DFT results

[r²SCAN on r²SCAN+rVV10 geometries] amorphous SiO2 with one OH group per six Si atoms (Si36O75H6 model), one Cl2 molecule, lowest-energy site in one cell, centered 3.23 Å from the nearest atom of the pristine glass, shortest contact Cl–H 2.95 Å (remark: not checked against measurements; the glass is a bond-switching model): gas insertion energy E_ins (w.r.t. the free gas, negative for binding) = -0.21 eV
[r²SCAN] extra Ir atom in hydrogenated amorphous silicon carbide (SiC:H) with 42% H, charge state q = +1, electron chemical potential at midgap, average over the cells' most stable sites (remark: not checked against measurements; the glass is a bond-switching model): solution energy with bulk iridium as the reference state = 1.65 eV, E_sol (ref. free Ir atom) = -5.46 eV